Simulation summary

Q: What does rev-vdW-DF2 give for the dissociation of adsorbed N2H4 into NH2NH* and H* on Ru(0001) bearing 1.3 hexafluoroacetylacetonate per nm² (1.59 nm² cell, hfac: hexafluoroacetylacetonate)?
A: The N-H bond length in the transition state (breaking bond) is 1.53 Å, the transition-state imaginary-mode wavenumber with immobile slab atoms, sign dropped is 1224 cm⁻¹, the Q_ads^TS (Bader, net) is -0.06 e and the ZPE(TS) − ZPE(reactant state) is -0.26 eV.

Q: What does rev-vdW-DF2 give for the elementary step HN(CH3)2* → N(CH3)2* + H* at the Co/Si-terminated (110) surface of CoSi2?
A: The N-H bond length in the transition state (breaking bond) is 1.54 Å, the transition-state imaginary-mode wavenumber with immobile slab atoms, sign dropped is 1036 cm⁻¹, the Q_ads^TS (Bader, net) is -0.74 e and the ZPE(TS) − ZPE(reactant state) is -0.24 eV.

Q: What does rev-vdW-DF2 give for the dissociation of adsorbed NH2NH into adsorbed NHNH and H on Rh(100)?
A: The N-H bond length in the transition state (breaking bond) is 1.39 Å, the transition-state imaginary-mode wavenumber with immobile slab atoms, sign dropped is 1109 cm⁻¹, the Q_ads^TS (Bader, net) is -0.31 e and the ZPE(TS) − ZPE(reactant state) is -0.18 eV.

Q: What does rev-vdW-DF2 give for the dissociation of Ta(CH3O)4(NH3)* into Ta(CH3O)4(NH2)* and H* on N-terminated ε-TaN(10-11)?
A: The N-H bond length in the transition state (breaking bond) is 1.69 Å, the transition-state imaginary-mode wavenumber with immobile slab atoms, sign dropped is 142 cm⁻¹, the Q_ads^TS (Bader, net) is -0.25 e and the ZPE(TS) − ZPE(reactant state) is -0.16 eV.

Q: What does rev-vdW-DF2 give for the reaction NH3* → NH2* + H* on Mo(321) precovered with 10.8 F per nm² (1.11 nm² cell)?
A: The N-H bond length in the transition state (breaking bond) is 1.38 Å, the transition-state imaginary-mode wavenumber with immobile slab atoms, sign dropped is 1174 cm⁻¹, the Q_ads^TS (Bader, net) is -0.29 e and the ZPE(TS) − ZPE(reactant state) is -0.17 eV.

Q: What does rev-vdW-DF2 give for the reaction CH2NH* → CH2N* + H* on Al/Cu-terminated θ-CuAl2(101)?
A: The N-H bond length in the transition state (breaking bond) is 1.55 Å, the transition-state imaginary-mode wavenumber with immobile slab atoms, sign dropped is 1103 cm⁻¹, the Q_ads^TS (Bader, net) is -2.14 e and the ZPE(TS) − ZPE(reactant state) is -0.22 eV.